Computed values

MgNbNi4 (space group F-43m, No. 216) by DFT (r2SCAN) → interband part of Im ε(ω) at a photon energy of 3 eV 18, interband part of Im ε(ω) at a photon energy of 5 eV 7.4
Sc6PtP2S3 (space group C2/m, No. 12) by DFT (r2SCAN) → interband part of Im ε(ω) at a photon energy of 3 eV 7.6, interband part of Im ε(ω) at a photon energy of 5 eV 8.8
HfNb2Ga4 (space group I4/mmm, No. 139) by DFT (r2SCAN) → interband part of Im ε(ω) at a photon energy of 0.5 eV 61, interband part of Im ε(ω) at a photon energy of 0.75 eV 49, interband part of Im ε(ω) at a photon energy of 1 eV 37, interband part of Im ε(ω) at a photon energy of 1.25 eV 31, interband part of Im ε(ω) at a photon energy of 1.5 eV 27, interband part of Im ε(ω) at a photon energy of 2 eV 19
CsCd4Sb3 (space group P4/mmm) by r²SCAN+rVV10 → interband part of Im ε(ω) at a photon energy of 0.5 eV 0.50, interband part of Im ε(ω) at a photon energy of 0.75 eV 0.35, interband part of Im ε(ω) at a photon energy of 1 eV 1.1, interband part of Im ε(ω) at a photon energy of 1.25 eV 2.5, interband part of Im ε(ω) at a photon energy of 1.5 eV 3.3, interband part of Im ε(ω) at a photon energy of 2 eV 15